the study of doping limits (r²SCAN, against HSE06's band edges) run on La2CuNbO6 [P2_1/c] finished: n-type doping limit below the conduction band minimum = 2.27 eV